Simulation summary

## Hg2ClI (I4mm, #107), uniaxial strain ε = +2% along [110]
rev-vdW-DF2 results
frequency of the lowest Γ-point optical mode (negative values denote imaginary frequencies): 30.51 cm^-1

## ZrSi (Cmmm, #65), constrained to the TiSi lattice
PET-OMat-S (machine-learned potential) results
frequency of the lowest Γ-point optical mode (negative values denote imaginary frequencies): 187.9 cm^-1

## Zn2SSe (P6_3mc, #186), +3% equibiaxial strain in (0001)
Stillinger-Weber (force field) results
frequency of the lowest Γ-point optical mode (negative values denote imaginary frequencies): 60.53 cm^-1

## anatase-type ZrO2 (I4_1/amd, #141)
DFT-PBEsol results
frequency of the lowest Γ-point optical mode (negative values denote imaginary frequencies): 126.9 cm^-1
mean electronic dielectric constant ε_∞: 4.476
isotropically averaged refractive index n(λ → ∞): 2.116
double refraction (n_e − n_o): -0.048
experimental value: ZrO2 (baddeleyite, P21/c): size of the birefringence = 0.07 (greatest minus least index); ZrO2 (phase not stated): refractive index = 2.19 (average index); ZrO2 (tetragonal, P42/nmc): electronic permittivity = 4.9 (average over directions)